Calculated properties

Task: estimate the DD-RSH-CAM result for the point defect Mn(i) in WO3 (P21/c) (remark: a lower state may be missing; a less sure level; less sure for a partly filled d or f shell; this method missed its lab check).
Answer: (3+/2+) defect level above the top of the valence band 1.40 eV, (3+/2+) defect level below the bottom of the conduction band 2.46 eV, (2+/1+) defect level above the top of the valence band 3.58 eV and (2+/1+) defect level below the bottom of the conduction band 0.28 eV

Q: What does DFT-r2SCAN give for the B(Si)-Al(Si) associate in 4H-SiC (P63mc) (in its lowest form at each charge) (remark: the pair may not be bound; not checked against measurements)?
A: The relaxation volume in charge state -2 with the Fermi level at the valence band maximum is -2.3 Å^3, the V_rel (q = -2, EF = CBM) is -3.0 Å^3, the slope of defect formation energy vs. (001) biaxial tensile strain, charge state -2, Fermi level at VBM is 125 meV/%, the strain sensitivity of the defect formation energy under [100] uniaxial tensile stress, signed minimum over orientations (q = -2, Fermi level at VBM) is 46 meV/% and the strain coefficient of the formation energy (tension positive) for uniaxial loading along [100] with free lateral relaxation, most positive over orientations, charge -2, Fermi level at EV is 55 meV/%.

Q: What does PBEsol on HSE06 geometries give for the Nb(Zr)-Ge(Zr) associate in monoclinic ZrO2 (P21/c) (charge -2, spin 1/2, about C1 symmetry, nucleus: Ge with 3 O at 1.95 to 2.02 Å, part of the defect, 3.09 Å from the atom with the most spin)?
A: The ⁷³Ge NQCC (eQV_zz/h) is 43.1 MHz and the Voronoi atomic spin population ρ is 0.001 electrons.

Task: estimate the r²SCAN-D4/SMD//B3LYP-D4 result for the aqueous cleavage of the In-N bond of InCl2(H2O)-NHIn(OH)2(H2O) (a cluster model of InN) by H2O2 (keeping its O-O bond) (3 further explicit waters, etchant at 1 mol/L, a path on which the metal first binds the new group) (remark: this method missed its lab check; includes the metal's uptake of water; the metal may hold too few waters; forms with a further bridge, which can be much lower, were left out).
Answer: ΔG of the reactant complex vs. separated reactants (25 °C) -39.2 kJ/mol, free energy of TS1 (In–O formation with H transfer) relative to the isolated reactants at 25 °C -26.2 kJ/mol, ΔG(INT) relative to isolated reactants (bond unbroken, new metal-bound group other than H₂O, T = 25 °C) -40.3 kJ/mol, ΔG(TS2, In–N cleavage + 2 H transfers) vs. separated reactants at 25 °C 16.9 kJ/mol and G_rel of the product complex (25 °C, reference: infinitely separated reactants) -67.5 kJ/mol

Task: estimate the RPBE ΔSCF on r²SCAN+rVV10 geometries result for an N atom (in C6H18N3Ti; bonded to 2 C and Ti, and to Ir of the surface; one of 2 alike) of the adsorbed product of the step Ti(NMe2)4 → Ti(NMe2)3* + NMe2* on bare Ir(111) slab (coverage 0.98 per nm²) (remark: not checked against measurements; the product may have lower forms).
Answer: N 1s binding energy shift with respect to N bound to 2 C and one Ti in gas-phase TDMAT (work function of the adsorbate-free surface added) 1.20 eV

Task: estimate the DFT-r2SCAN result for an O vacancy with 2 N in place of 2 O beside it near the interface of monoclinic HfO2(001) on amorphous SiO2 (0.2 Å into the monoclinic HfO2 from interface 1) (remark: one site in one model; the defect moves or rebonds away from this site; includes a wider rearrangement of the stack; the same calculation in HSE06 missed its lab check).
Answer: Et − EV (0/-2, m-HfO2) 4.00 eV

Q: What does DFT-HSE06 give for an interfacial N dangling bond backed by two Si and one Ga, with H added, in Si3N4 on the polar faces of GaN (1.1 Å into the amorphous Si3N4 from interface 1, the Ga face, (0001), of GaN against Si3N4) (remark: one site in one model; a lower structure may be missing; not checked against measurements)?
A: The E_pass (vs. H2 molecules, EF at GaN midgap, exothermic if negative) is -1.87 eV.

Q: What does PBEsol on HSE06 geometries give for interstitial Ni in alpha-Al2O3 (R-3c) (charge -1, spin 1/2, about C1 symmetry, nucleus: O with 3 Al at 1.81 to 1.94 Å and 1 Ni at 1.98 Å, 1.98 Å from the atom with the most spin) (remark: this charge is never the stable one)?
A: The isotropic hyperfine interaction with the oxygen-17 nucleus is -105 MHz, the uniaxial hyperfine constant b of the oxygen-17 nucleus (A∥ = a + 2b) is -9.20 MHz, the nuclear quadrupole coupling constant of ¹⁷O is 2.12 MHz and the Voronoi atomic spin population ρ is 0.063 electrons.

Task: estimate the r²SCAN+rVV10 result for a loss peak (mostly the O-H stretch of OH bonded to Ga) in the infrared difference spectrum (after less before, reacting groups only, field normal to the surface, 20 cm-1 line width) of the step O-SiH3* + H2O → O-SiH2(OH)* + H2 (earlier: SiH3(NiPr2) binds at O-H and loses NiPr2 as HNiPr2) on amorphous InGaZnO4 surface carrying 6.9 × 10¹⁴ OH/cm² (1.2 nm² cell) (remark: such values missed their lab check in r2SCAN+rVV10; one small patch, and a learned potential made the glass; the product may have lower forms).
Answer: harmonic frequency 3807 cm^-1

Q: What does HSE06 on r²SCAN geometries give for an O atom (bonded to 2 Ga and 1 Zn; 2.56 Å from the defect) at an O vacancy with one H 3.9 Å away (charge -1; as H on metal; the missing O was bonded to 1 Ga and 3 Zn; the metals nearest to the vacant site are Ga at 1.6 Å, Zn at 1.6 Å, Ga at 2.0 Å, Ga at 3.2 Å and Ga at 3.3 Å) in amorphous 1:3:2 indium-gallium-zinc oxide (remark: such values missed their lab check; a learned potential made the glass; it may ionize in a larger cell; metals trap two of the electrons, and in HSE06 such forms are almost never as stable as charge +1)?
A: The ¹⁷O quadrupolar coupling constant C_Q is 4.26 MHz.

Q: What does r²SCAN+rVV10 give for the reaction Ag* + pyridine(g) → Ag(py)* (py = pyridine) at a top Ag atom (originally bonded to 4 Cl) on AgCl (100) surface (1.81 nm² cell) (remark: not checked against measurements; the whole slab distorted, so it may not be the real surface)?
A: The reaction energy of the ligand's uptake is -0.92 eV.

Task: estimate the DFT-r2SCAN result for a Ga atom (with a share of the trapped electrons; neighbours O at 1.88, 1.89 and 1.90 Å; nearest metal In at 2.73 Å; 1.61 Å from the defect) at an O vacancy (charge 0; the missing O was bonded to 2 In and 1 Ga; nearest metals Ga at 1.6 Å, In at 1.8 Å, In at 2.5 Å, In at 3.3 Å and In at 3.5 Å) in amorphous In-Ga-Zn oxide (In:Ga:Zn = 4:1:1) (remark: such values missed their lab check; a learned potential made the glass).
Answer: ⁷¹Ga NMR quadrupolar coupling parameter C_Q 9.7 MHz and electric field gradient asymmetry parameter 0.47

Task: estimate the RPBE + harmonic transition-state theory on rescaled r²SCAN geometries and vibrations result for interstitial C diffusion in Zr (P63/mmc) (in the fastest direction, within the (001) plane) (remark: the same calculation in r2SCAN missed its lab check on diffusivities).
Answer: log₁₀ D (D in m²/s) at 100 °C -34.7, log₁₀ D (D in m²/s) at 400 °C -21.9, log₁₀ D (D in m²/s) at 800 °C -15.9, activation energy for diffusion from the Arrhenius slope at 400 °C 2.14 eV and log10 D0 (D0 in m²/s, T = 400 °C) -5.9

Task: estimate the DFT-PBEsol result for a random distribution of interstitial carbon in CoSi (P213) (3.1 per 100 lattice sites, begun with parallel moments) (remark: the interstitials may not be on their most stable site).
Answer: d_min(C–C) 2.43 Å, minimum C–Co nearest-neighbor distance 1.82 Å, minimum C–Si nearest-neighbor distance 1.84 Å, d_min(Co–Co) 2.41 Å, minimum Co–Si nearest-neighbor distance 2.19 Å and d_min(Si–Si) 2.53 Å

Task: estimate the r²SCAN+rVV10//rev-vdW-DF2 result for Si2H6* → 2 SiH3* on Si-precovered Ru(10-15) (5.9 Si/nm²) (1.35 nm² cell) (remark: not checked against measurements; an adsorbate has partly split; an adsorbed state may be short-lived; it may split as it lands).
Answer: reaction energy for separately adsorbed reactants and products -1.85 eV

Task: estimate the LAK on r²SCAN geometries result for an O atom (neighbours Ga at 1.87 Å (which has 5 O), Ga at 1.89 Å (4 O), In at 2.26 Å (6 O); 4.05 Å from the defect) at an O vacancy holding one H (charge 0; as H on metal; the missing O was bonded to 1 In and 2 Ga; nearest metals Ga at 1.9 Å, In at 2.2 Å, Ga at 2.3 Å, Ga at 3.1 Å and Ga at 3.5 Å) in a-InGaO (In:Ga = 1:5) (remark: not checked against measurements; a learned potential made the glass; this form is never the stable one in HSE06).
Answer: ¹⁷O a_iso -56.8 MHz, ¹⁷O hyperfine tensor eigenvalue closest to zero -46.8 MHz, intermediate-magnitude principal value of the ¹⁷O hyperfine tensor -47.2 MHz and ¹⁷O hyperfine coupling Azz (largest-magnitude principal value) -76.4 MHz

Task: estimate the HSE06 on r²SCAN geometries result for an O atom (bonded to 3 Ga; 2.47 Å from the defect) at interstitial H (charge +1; as a hydroxyl; nearest metals Ga at 2.5 Å, Ga at 2.5 Å, Ga at 2.7 Å, Ga at 2.9 Å and Ga at 3.1 Å) in Ga2O3 (amorphous) (remark: such values missed their lab check; a learned potential made the glass).
Answer: ¹⁷O quadrupolar coupling constant C_Q 5.88 MHz

Task: estimate the HISS result for a •N≡Ga3 dangling bond with an added F, near the interface of SiO2 on polar-face GaN (1.1 Å into the GaN from interface 2, the N face, (000-1), of GaN against SiO2) (remark: one site in one model; the site was built around H, so may be tight; a lower structure may be missing; the passivant doesn't stay bonded at the defect; the defect moves or rebonds away from this site; not checked against measurements).
Answer: E_pass (vs. F2 molecules, EF at GaN midgap, exothermic if negative) -1.18 eV and passivation ΔE (exothermic negative) for reaction with HF giving off 1/2 H2, Fermi level at gap center of GaN 1.86 eV

Q: What does HSE06-D3//r²SCAN+rVV10 give for AlMeCl2 adsorbed on Si(111), with one H on each top Si atom (coverage 0.87 per nm², intact) (remark: not checked against measurements; counts from the monomer, though the vapour can be largely dimers)?
A: The adsorbate binding energy Eb (more negative = stronger binding) is -0.70 eV.

Q: What does HSE06 + a hydrogenic model with r²SCAN's band mass give for the point defect Se(As) in ordered AlSb0.5As0.5 (P-4m2) (an ordered alloy) (remark: spin-orbit coupling matters here, and is left out; this method missed its lab check)?
A: The (1+/0) defect level above the top of the valence band is 1.32 eV and the (1+/0) defect level below the bottom of the conduction band is 0.02 eV.

Task: estimate the r²SCAN+rVV10 result for Cu2O(111) from a bare start, with 2.4 O per nm² substituted, each by 2 Cl (1.24 nm² cell) (remark: a rebuilt layer, which a real surface needn't reach).
Answer: number of cleaved back bonds in the supercell 11

Task: estimate the DFT-r2SCAN result for Ag diffusion by exchange with a vacancy in AlTi2N (P63/mmc) (on Al's site, paired with a vacancy of Al) (remark: not checked against measurements).
Answer: impurity–vacancy binding energy (positive if attractive) 0.02 eV

Q: What does DFT-PBEsol give for the band of the bend of OH bonded to Si (mixed with the Si-O stretch of OH bonded to Si; motion of the slab's own bonds; 2 modes per cell) at the reacting site before the step O-HfBr3* + H → O-HfBr2* + HBr (earlier: HfBr4 binds at O-H and loses Br as HBr) on α-cristobalite SiO2(101) slab bearing 4.9 single silanols (≡Si-OH) per square nanometer of surface (1.6 nm² cell) (remark: such values missed their lab check in r2SCAN+rVV10; less sure, as it couples to atoms that were held)?
A: The harmonic freq. (intensity-weighted avg.) is 857 cm^-1.

Q: What does DFT-HSE06 give for the S(N)-Mn(Ga) associate in GaN (in its lowest form at each charge) (remark: not checked against measurements)?
A: The formation energy relative to the unstrained crystal at -1.5% hydrostatic volume strain, defect charge 0 is 292 meV, the formation energy relative to the unstrained crystal at +1.5% hydrostatic volume strain, defect charge 0 is -286 meV, the formation enthalpy change of the defect in charge state 0 with -2% equibiaxial strain in the (001) plane is 555 meV, the formation enthalpy change of the defect in charge state 0 with +2% equibiaxial strain in the (001) plane is -566 meV, the change in defect formation energy at -1% strain under uniaxial stress along [100] for charge state 0, most favorable orientation is 86 meV and the change in defect formation energy at +1% strain under uniaxial stress along [100] for charge state 0, most favorable orientation is -112 meV.

Q: What does optB86b-vdW on r²SCAN geometries give for Rh in solid solution in RuSi (Pm-3m) (rich limits set by the pure elements or spontaneous vacancies, ignoring other compounds) (remark: the same calculation in r2SCAN missed its lab check; this route is in doubt)?
A: The Q (V_Ru mechanism, equilibrium, Ru-rich, from the most stable site) is 4.96 eV, the equilibrium activation energy for diffusion by the Si vacancy mechanism, relative to its most stable site (Ru-rich limit) is 3.67 eV, the equilibrium activation energy for diffusion by the Ru vacancy mechanism, relative to its most stable site (Si-rich limit) is 4.36 eV and the Q (V_Si mechanism, equilibrium, Si-rich, from the most stable site) is 5.47 eV.

Task: estimate the r²SCAN + Kubo-Greenwood on PBEsol geometries result for a random distribution of interstitial carbon in CoSi2 (Fm-3m) (12.1 per 100 lattice sites, begun on the site that a DFT search chose, begun with parallel moments, atoms at rest, averaged over directions) (remark: not checked against measurements; the interstitials may not be on their most stable site; another site could change it twofold or more; many defects may have changed form on relaxing; some light atoms bonded to each other; not fully relaxed; this functional tends to overestimate metals' moments).
Answer: spin-resolved residual resistivity for spin aligned with the starting magnetization 300 micro-ohm cm and single-spin-channel residual resistivity ρ0 (spin antiparallel to the initial magnetisation) 300 micro-ohm cm

Task: estimate the DFT-HSE06 result for the point defect N(B) in c-BN (charge +1, spin 1/2, about C3v symmetry).
Answer: summed spin population Σρ(B) 0.04 electrons and summed spin population Σρ(N) 0.96 electrons

Task: estimate the LAK on r²SCAN geometries result for an O atom (bonded to 4 In; 3.56 Å from the defect) at an O vacancy holding one H (charge -1; as H on metal; the missing O was bonded to 3 In; nearest metals In at 1.8 Å, In at 2.1 Å, In at 2.4 Å, In at 3.4 Å and In at 3.6 Å) in a-InZnO (In:Zn = 5:1) (remark: such values missed their lab check; a learned potential made the glass; it may ionize in a larger cell; metals trap two of the electrons, and in HSE06 such forms are almost never as stable as charge +1; the sign means little, as η is near 1).
Answer: ¹⁷O quadrupolar coupling constant C_Q -2.60 MHz

Task: estimate the r²SCAN+rVV10 result for the reaction O-H* + O-SiCl3* → (O)2SiCl2* + HCl (later ligand exchange; following O-H* + SiCl4 → O-SiCl3* + HCl; the grafted Si is bonded to two O and one OH of the surface) on monoclinic HfO2(001) bearing 7.6 bridging OH per nm² (hydroxylated) (1.06 nm² cell).
Answer: position of the slab's highest filled level on the vacuum scale prior to the reaction step -7.37 eV, slab LUMO energy relative to vacuum before the reaction step -3.39 eV, E_HOMO − E_vac of the slab after the reaction step with any gaseous product removed -7.45 eV and slab LUMO energy relative to vacuum after the reaction step (any gaseous product removed) -2.91 eV

Q: What does LAK on r²SCAN geometries give for a Ga atom (bonded to 4 O at 1.84 to 1.91 Å) in a-InGaO (In:Ga = 2:1) (defect-free, quenched sample 6) (remark: such values missed their lab check; a learned potential made the glass)?
A: The ⁷¹Ga NMR quadrupolar coupling parameter C_Q is 22.5 MHz.

Q: What does DFT-r2SCAN give for the point defect Sb(Mg) in ordered Mg0.25Zn0.75Se (P-43m) (an ordered alloy)?
A: The d_min(Sb–Se), q = 0 is 2.74 Å, the displacement of Sb from the lattice site in charge state 0 is 0.78 Å, the d_min(Sb–Zn), q = -1 is 2.58 Å and the displacement of Sb from the lattice site in charge state -1 is 0.77 Å.

Q: What does TASK on r²SCAN+rVV10 geometries give for the TiB2/o-ZrO2/TiB2 stack in short circuit ((001)-oriented Pca2_1 film, B-terminated (0001) electrodes) (8 cation planes thick, AlB2-type TiB2 strained to fit the film, abrupt single-domain model, polarization counted from cubic fluorite) (remark: not checked against measurements)?
A: The out-of-plane electric field in the film (negative when opposite to the polarization) is 4.3 MV/cm.